LAK run on Hf2Ta3O10 in C2/m, on the lattice of Hf2Zr3O10 (remark: doubtful) finished: N(E) within ~0.4 eV of E_F = 0.526 states/eV per atom